First-principles data

Within DFT (PBEsol), the band of the antisymmetric Mo-Cl stretch of Cl bonded to Mo (the higher in wavenumber of 2 such; one mode per cell) at the reacting site before the step O-MoCl4* + AlEt3 → O-MoEtCl3* + AlEt2Cl (earlier: MoCl5 binds at O-H and loses Cl as HCl) on (101) surface of α-cristobalite SiO2 with 4.9 Q³ silanols/nm² (slab model with a cell area of 1.6 nm²) is found to have a d_avg of the bonds involved in the stretching mode of 2.236 Å.